We ran SevenNet-0 (machine-learned potential) on Mg-site Cd (Cd_{Mg}) (site 2 of 2) in SnAlMg₆ [P6̄m2] (1 out of 18) and found that its substitution energy is -0.01 eV.
We ran LDA on Nb-site Zr (Zr_{Nb}) in NbTiB₂ [Amm2] (1 out of 7) (remark: doubtful: it includes the strain energy of another functional's geometry) and found that its substitution energy is 0.60 eV.
We ran PBE on Ge-site P (P_{Ge}) in Si₂CGe [R3m] (1 out of 7) and found that its substitution energy is -0.88 eV.
When Mo-site Re (Re_{Mo}) in MoW₂Si₆ [C222] (1 out of 4) is calculated with AM05 (remark: doubtful: it includes the strain energy of another functional's geometry), the substitution energy is 1.25 eV.
We ran LDA on C-site F (F_{C}) in ordered Hf₀.₅Zr₀.₅C [R3̄m] (1 out of 14) (remark: doubtful: it includes the strain energy of another functional's geometry) and found that its substitution energy is -3.55 eV.
When As substituting for Te in 2H-MoTe2 [P63/mmc] (1 in 16) is calculated with rev-vdW-DF2, the substitution energy is 0.62 eV.
We ran MACE-MPA-0 (machine-learned potential) on Ti-site Hf (Hf_{Ti}) (site 2 of 2) in ordered Zr₀.₂₅Ti₀.₇₅Si₂ [Cm] (1 out of 6) and found that its substitution energy is 0.01 eV.
We ran PBEsol on I-site Te (Te_{I}) in AgI [I4/mmm] (biaxial ε_∥ = -0.8% on (001), doping level 1/16) and found that its substitution energy is 1.02 eV.
We ran SevenNet-0+D3(BJ) (machine-learned potential) on In-site Si (Si_{In}) in Al₂GaInO₆ [R3] (1 out of 4) and found that its substitution energy is -1.95 eV.
When Te-site P (P_{Te}) in a sheet of PtTiSe₃Te (1 out of 6) is calculated with PBEsol, the substitution energy is 0.74 eV.
When As substituting for Si in MnP-type NiSi [Pnma] (1 in 16) is calculated with PBE, the substitution energy is 0.74 eV.
We ran r2SCAN+D3(BJ) on Cd substituting for Al in CuAu-ordered AlGaAs2 [P-4m2] (1 in 8) (remark: doubtful: it includes the strain energy of another functional's geometry) and found that its substitution energy is 1.68 eV.
We ran MACE-MPA-0 (machine-learned potential) on Cd-site Ga (Ga_{Cd}) (site 1 of 2) in Zn₂CdMgO₄ [Pm] (1 out of 4) and found that its substitution energy is -1.68 eV.
We ran MACE-MPA-0+D3(BJ) (machine-learned potential) on P substituting for S in Mo2SSe3 [P3m1] (1 in 4) and found that its substitution energy is 1.61 eV.
When N-site S (S_{N}) (site 1 of 2) in beta-Si₃N₄ [P6₃/m] (1 out of 24) is calculated with r2SCAN+rVV10, the substitution energy is 6.10 eV.
When Ti-site Ta (Ta_{Ti}) in TiZrBa₂O₆ [Amm2] (1 out of 4) is calculated with LDA (remark: doubtful: it includes the strain energy of another functional's geometry), the substitution energy is 0.77 eV.